First-principles data

PBE predicts that ZrTiH2 (space group Pm) (+0.75% biaxial strain in the (001) plane) has a mean atomic volume of 12 Å³/atom.

PBEsol+D3(BJ) predicts that trigonal Al$_{3}$PAsSb (space group P3m1, #156) has a mean atomic volume of 23 Å³/atom.

PBE predicts that trigonal HfCrN$_{2}$ (space group P$\bar{3}$m1, #164) has a mean atomic volume of 11 Å³/atom.

PBE+D3 predicts that tetragonal K$_{2}$SnBr$_{6}$ ((001) plane strained biaxially by +2.4%) has a mean atomic volume of 34 Å³/atom.

PBE gives H2InFeO4 (space group Pm) (remark: not the ground state) a mean atomic volume of 10 Å³/atom.

PET-OMAD-S (machine-learned potential) gives cubic AgGaC (space group F$\bar{4}$3m, #216) a mean atomic volume of 14 Å³/atom.

MACE-MPA-0 (machine-learned potential) gives zinc blende GaSb (space group F$\bar{4}$3m, #216) a mean atomic volume of 30 Å³/atom.

PBE+D3(BJ) gives AuGaSTe (space group R3m) (at 1.5 GPa) a mean atomic volume of 25 Å³/atom.

PBEsol gives hexagonal Ti$_{4}$CrN$_{3}$ (space group P6$_{3}$/mmc, #194) a mean atomic volume of 11 Å³/atom.

r2SCAN predicts that cubic SrHfO$_{3}$ (space group Pm$\bar{3}$m, #221) has a mean atomic volume of 14 Å³/atom.

r2SCAN+D3(BJ) gives trigonal SiSSe (space group P3m1, #156) a mean atomic volume of 20 Å³/atom.

PBEsol gives hexagonal TaCo (space group P$\bar{6}$m2, #187) a mean atomic volume of 14 Å³/atom.

PBE predicts that cubic LiMn$_{2}$S$_{4}$ (space group Fd$\bar{3}$m, #227) (uniaxial strain ε = -2.25% along [110]) has a mean atomic volume of 17 Å³/atom.

CHGNet 0.3.0 (machine-learned potential) gives VPtNi (space group Imm2) (-2.4% biaxial strain in the (010) plane) a mean atomic volume of 13 Å³/atom.

MACE-MPA-0+D3(BJ) (machine-learned potential) gives trigonal MgZn$_{2}$O$_{3}$ (space group P3m1, #156) (ordered P3m1 structure with 33% unlike-atom pairs) a mean atomic volume of 12 Å³/atom.

PBE predicts that tetragonal LiAu$_{2}$Sb$_{2}$ (space group I4/mmm, #139) has a mean atomic volume of 26 Å³/atom.

SevenNet-l3i5+D3(BJ) (machine-learned potential) predicts that monoclinic Bi$_{3}$Se$_{4}$Br (space group C2/m, #12) (uniaxial strain ε = -0.8% along [010]) has a mean atomic volume of 28 Å³/atom.

PBEsol predicts that trigonal Al$_{3}$NPAs (space group P3m1, #156) has a mean atomic volume of 18 Å³/atom.

PBE+D3 predicts that AlBNP (space group P-6m2) (+2% biaxial strain in the (0001) plane) has a mean atomic volume of 15 Å³/atom.

revPBE predicts that trigonal AgInAu$_{2}$Sn (space group P3m1, #156) has a mean atomic volume of 23 Å³/atom.

CHGNet 0.3.0 (machine-learned potential) gives tetragonal KNaPbN$_{2}$ (space group P$\bar{4}$m2, #115) a mean atomic volume of 21 Å³/atom.

LDA gives orthorhombic NbW (space group Cmmm, #65) a mean atomic volume of 16 Å³/atom.

LDA predicts that HfZrCl6 (space group P312) (at 1.5 GPa) has a mean atomic volume of 21 Å³/atom.

PBE predicts that hexagonal HfTaN$_{2}$ (space group P$\bar{6}$m2, #187) has a mean atomic volume of 11 Å³/atom.